Simulation summary

rev-vdW-DF2 gives Ca2Pb (dicalcium plumbide) (space group Pnma) a heat of formation of -0.61 eV atom⁻¹. In experiments on it, the formation enthalpy is -51.5 kcal/mol (298 K).
r²SCAN predicts that RbBiF4 (space group P21/m) has a heat of formation of -2.75 eV atom⁻¹.
r2SCAN+rVV10 predicts that ThPbF8 (space group I-4) has a heat of formation of -3.22 eV atom⁻¹.
r²SCAN predicts that GaNiY2 (space group Amm2) has a heat of formation of -0.51 eV atom⁻¹.
r²SCAN predicts that Hf2PdBi2 (space group I4/mmm) has a heat of formation of -0.32 eV atom⁻¹.
r2SCAN+rVV10 gives cotunnite-type barium chlorobromide a heat of formation of -2.83 eV atom⁻¹.
r²SCAN predicts that Ba2LiNaH6 (space group Fm-3m) has a heat of formation of -0.55 eV atom⁻¹.
PBE predicts that PtCs (space group Pm-3m) has a heat of formation of 0.77 eV atom⁻¹.